TM gives a titanium dopant on a molybdenum site in D019 Ir3Mo (1 out of 6) a density of states within about 0.4 eV of the Fermi energy of 0.557 states/eV per atom.
PBEsol predicts that a gallium dopant on a vanadium site in rutile O2V (1 out of 8) has a density of states within about 0.4 eV of the Fermi energy of 0.504 states/eV per atom, a near-EF spin polarization of 67.07 %, a M_tot per cell of 5.976 μ_B and a largest single-site spin moment (m_max) of 0.889 μ_B.
r²SCAN+SOC gives Sr substituting for Y (site 3 of 3) in MgY3Ag4 (space group P4/mmm) (1 in 12) a density of states within about 0.4 eV of the Fermi energy of 0.682 states/eV per atom.
HSE06 gives Ca2Pt3PdAl4 intermetallic (space group P-4m2) a density of states within about 0.4 eV of the Fermi energy of 0.381 states/eV per atom.
optB88-vdW predicts that Pd12AgSn3 intermetallic (space group P4/mmm) has a density of states within about 0.4 eV of the Fermi energy of 0.680 states/eV per atom.
r2SCAN gives Sn substituting for In (site 3 of 4) in LaY2In9 (space group P4/mmm) (1 in 18) a density of states within about 0.4 eV of the Fermi energy of 0.428 states/eV per atom.
HSE06 predicts that the iron boride FeB (space group P-6m2) has a density of states within about 0.4 eV of the Fermi energy of 0.280 states/eV per atom.
vdW-DF3-opt1 gives a neutral palladium vacancy (site 4 of 5) in Sc3ZrPd12 intermetallic (space group P4/mmm) (32-atom host supercell) a density of states within about 0.4 eV of the Fermi energy of 0.514 states/eV per atom.
rVV10 gives a gallium dopant on a tin site in cadmium tin sulfide CdSnS2 (space group P4/mmm) (1 out of 8) a density of states within about 0.4 eV of the Fermi energy of 0.197 states/eV per atom.
HISS gives Ti4Ru5Ga (space group P4/mmm) a density of states within about 0.4 eV of the Fermi energy of 0.171 states/eV per atom.
HISS predicts that a neutral interstitial oxygen atom in Au2CuIn2Sn intermetallic (space group R3m) (24-atom host supercell) has a density of states within about 0.4 eV of the Fermi energy of 0.284 states/eV per atom.
HSE06 gives a neutral Sr-on-Bi antisite (4-fold site) in SrPd2Bi2 (space group P-1) (30-atom cell) a density of states within about 0.4 eV of the Fermi energy of 0.379 states/eV per atom.
PBEsol gives Ag6InSb (space group I4/mmm) a density of states within about 0.4 eV of the Fermi energy of 0.263 states/eV per atom.
MS1 predicts that neutral calcium on the lanthanum site in BaCaLa intermetallic (space group P4/nmm) (24-atom host supercell) has a density of states within about 0.4 eV of the Fermi energy of 1.451 states/eV per atom.
r2SCAN predicts that Ag14GaSn intermetallic (space group Amm2) has a density of states within about 0.4 eV of the Fermi energy of 0.271 states/eV per atom.
PBEsol gives a neutral gold self-interstitial in LaAu4Ga3 intermetallic (space group P4/mmm) (32-atom host supercell) a density of states within about 0.4 eV of the Fermi energy of 0.405 states/eV per atom.
r²SCAN+SOC gives a zinc dopant on a copper site in Pt2AuCu intermetallic (space group P63/mmc) (with 25% zinc) a density of states within about 0.4 eV of the Fermi energy of 0.516 states/eV per atom.
r2SCAN gives neutral manganese on the rhodium site in TiMnRh2 intermetallic (space group P4/mmm) (32-atom host supercell) a density of states within about 0.4 eV of the Fermi energy of 0.359 states/eV per atom, a near-EF spin polarization of -9.91 %, a M_tot per cell of 42.33 μ_B and a largest single-site spin moment (m_max) of 4.138 μ_B.
HSE06 predicts that a nickel dopant on an iron site in D019 Fe3Ge (with 16.7% nickel) has a density of states within about 0.4 eV of the Fermi energy of 0.303 states/eV per atom, a near-EF spin polarization of -16.44 %, a M_tot per cell of 15 μ_B and a largest single-site spin moment (m_max) of 3.107 μ_B.
PBEsol+SOC gives the iron silicide FeSi2 (space group P4/mmm) a density of states within about 0.4 eV of the Fermi energy of 0.409 states/eV per atom.
HSE06 gives a neutral tungsten vacancy in tantalum tungsten carbide Ta6WC7 (space group C2/m) (56-atom host supercell) a density of states within about 0.4 eV of the Fermi energy of 0.250 states/eV per atom.
vdW-DF2 predicts that the zirconium titanium vanadium carbide Zr2Ti3VC6 (space group P4/mmm) has a density of states within about 0.4 eV of the Fermi energy of 0.297 states/eV per atom.
SG4 predicts that the titanium copper oxide Ti3Cu3O (space group Fd-3m) has a density of states within about 0.4 eV of the Fermi energy of 0.907 states/eV per atom.
PBEsol gives a neutral palladium vacancy (4-fold site) in Y2Pd3CuGa4 intermetallic (space group P-4m2) (30-atom host supercell) a density of states within about 0.4 eV of the Fermi energy of 0.524 states/eV per atom.
r²SCAN+D4 predicts that AlAsGa3N3 (space group Pm) has a density of states within about 0.4 eV of the Fermi energy of 0.039 states/eV per atom.
r2SCAN predicts that a silver dopant on a gold site (site 1 of 3) in Sr2Au4ZnAl3 intermetallic (space group C222) (1 out of 12) has a density of states within about 0.4 eV of the Fermi energy of 0.463 states/eV per atom.
r2SCAN gives the indium gold antimonide InAu2Sb (space group Cm) (remark: doubtful) a density of states within about 0.4 eV of the Fermi energy of 0.335 states/eV per atom.
GAM predicts that a copper dopant on a silver site (12-fold site) in YAg8Al4 intermetallic (space group C2/m) (1 out of 16) has a density of states within about 0.4 eV of the Fermi energy of 0.322 states/eV per atom.
PBEsol gives a sulfur dopant on an oxygen site (next to 1 Mn) in strontium ruthenium manganese oxide Sr4RuMnO8 (space group Cmmm) (1 out of 16) (remark: not the ground state) a density of states within about 0.4 eV of the Fermi energy of 0.310 states/eV per atom, a M_tot per cell of 11.03 μ_B and a largest single-site spin moment (m_max) of 2.509 μ_B.
HSE06 predicts that Mo6CoAg (space group Pm-3) has a density of states within about 0.4 eV of the Fermi energy of 0.553 states/eV per atom, a near-EF spin polarization of -2.47 % and a largest single-site spin moment (m_max) of 2.323 μ_B.
r²SCAN+rVV10 predicts that the magnesium chromium sulfide MgCr4S8 (space group R-3m) has a density of states within about 0.4 eV of the Fermi energy of 0.418 states/eV per atom, a near-EF spin polarization of 82.27 % and a largest single-site spin moment (m_max) of 2.783 μ_B.
LDA gives HfTaNb2Ni4Si8 (space group I4mm) a density of states within about 0.4 eV of the Fermi energy of 0.581 states/eV per atom and a largest single-site spin moment (m_max) of 0.000 μ_B.